Within PET-OMAD-S (machine-learned potential), VAl (P21/m) is found to have a G$_{Hill}$ of 79.20 GPa, a VRH-averaged elastic modulus E of 200.3 GPa, a VRH Poisson's ratio of 0.265, a longitudinal wave speed c$_{L}$ in a polycrystal of 7.280 km s⁻¹, a polycrystalline shear wave velocity of 4.120 km s⁻¹ and a Debye temperature (elastic) of 567.8 K. In$_{3}$ZrHf$_{2}$Mg$_{6}$ (#12) (external pressure of 4 GPa) was studied in LDA, where its density of states N(E) averaged over approximately E$_{F}$ ± 0.4 eV equals 0.442 states/eV per atom. AgYSeTe (#166) was studied in PET-OMat-S (machine-learned potential), where its atomic volume equals 27.5 A^3/atom. IrNaSe$_{2}$ (#160) was studied in GW (G0W0 from r2SCAN), where its calculated VBM–CBM gap equals 1.36 eV.